Formula  Symmetry  System  Functional  Remark  Result  expt.
NbRu₂Al  P4/mmm, No. 123  V_Al⁰, relative to the pure elements, supercell of 32 atoms  r2SCAN  doubtful: it includes the strain energy of another functional's geometry  defect formation enthalpy ΔHf 3.4 eV  -
TaNbO₅(100)  Pmn2₁, No. 31  t_film = 7.6 Å  MACE-MPA-0 (machine-learned potential)  -  surface energy γ 0.6 J m⁻²  -
IrSbTe(100)  Pca2₁, No. 29  t_film = 12.8 Å  PBEsol  -  surface energy γ 1.2 J m⁻²  -
HgZnSe₂(11-20)  R3m, No. 160  t_film = 8.5 Å  PBE  -  surface energy γ 0.2 J m⁻²  -
Bi₂Sb₂SeTe₅  Pm, No. 6  -  HSE06@PBE  -  theoretical smallest direct gap 0.443 eV  -
lithium orthothioborate (Li₃BS₃)  Pnma, No. 62  V_S⁰ (site 2 of 2), relative to the pure elements, supercell of 28 atoms  WC  doubtful: it includes the strain energy of another functional's geometry  defect formation enthalpy ΔHf 3.9 eV  -
CoNi₆  C2/m, No. 12  -  MEAM (force field)  -  Voigt–Reuss–Hill shear modulus 93.09 GPa; isotropic Young's modulus in the Voigt–Reuss–Hill (VRH) scheme 241.1 GPa; Hill-averaged Poisson ratio 0.295; aggregate compressional wave velocity VP 5.994 km s⁻¹; isotropic aggregate VS 3.233 km s⁻¹; Debye temperature from elastic constants 483.9 K  -
Nb₃W₃C₅  Cm, No. 8  -  optB88-vdW  -  electronic density of states near the Fermi level (within about 0.4 eV) 0.432 states/eV per atom  -
CsLaS2  R-3m  neutral Cs vacancy, under +2% of biaxial strain in the (0001) plane (on the ordered crystal's own axes), 28-atom cell, from the pure elements  PBE+D3(BJ)  doubtful: it includes the strain energy of another functional's geometry  defect formation enthalpy ΔHf 4.2 eV  -
A15 niobium-germanium  -  Cᵢ⁰, 32 atoms/cell  TPSS  doubtful  electronic density of states near the Fermi level (within about 0.4 eV) 0.812 states/eV per atom  -
AgNO2  Imm2  S substituting for N, 1 in 8  r2SCAN  -  total magnetic moment per cell 1 μ_B; highest spin magnetic moment among all atomic sites 0.136 μ_B  -
NaFeAs  P4/nmm  (100) surface, 3.9 Å film  PBEsol  doubtful  surface energy γ 1.1 J m⁻²  -
Zn₄SSe₂Te(11-20)  P3m1, No. 156  t_film = 10.0 Å  r2SCAN+rVV10  -  surface energy γ 0.4 J m⁻²  -
In₂GaN₃  P3m1, No. 156  Gaᵢ⁰, relative to the pure elements, supercell of 36 atoms  PBE  -  defect formation enthalpy ΔHf 3.6 eV  -
GeSiO4  P21/c  (001) surface, 7.0 Å film  PBE  -  ionization potential (IP) 7.2 eV  -
Mo4Se5S3  Cm  P substituting for Se (site 2 of 5), 10% P  r2SCAN+D3(BJ)  -  cell length a 25.74 Å; lattice constant b 3.256 Å; c-axis lattice parameter 5.635 Å; avg. dopant–NN distance (3 neighbors) 2.395 Å; relative change in volume per atom -1.543 %  -
In₂BAs₃(100)  Imm2, No. 44  t_film = 5.9 Å  r2SCAN  -  ionization potential (IP) 5.0 eV  -
orthorhombic magnesium silicon nitride(100)  -  t_film = 13.3 Å  HSE06@PBE  -  theoretical band gap 3.5 eV  bulk MgSiN2 (Pna21): band gap 5.6 eV (X-ray emission and absorption)
silicon phosphide (SiP)  C2/m, No. 12  free-standing 2D crystal, 3-layer  rev-vdW-DF2  -  ionization potential (IP) 5.5 eV  -
CdHgSSe(11-20)  R3m, No. 160  t_film = 6.5 Å  PBE  -  surface energy γ 0.2 J m⁻²  -
face-centered cubic palladium  -  Pdᵢ⁰, relative to the pure elements, supercell of 27 atoms  MEAM (force field)  -  defect formation enthalpy ΔHf 7.1 eV  -
MnFe₂Ni₃  Pmmm, No. 47  -  PBEsol  -  average volume per atom 11 Å³/atom  -
InGaS₂  R3m, No. 160  free-standing 2D crystal, 2-layer  rev-vdW-DF2  doubtful  ionization potential (IP) 6.5 eV  -
wurtzite lithium chloride(10-10)  -  t_film = 3.4 Å  PBE+D3(BJ)  -  electron affinity (EA) 1.8 eV  -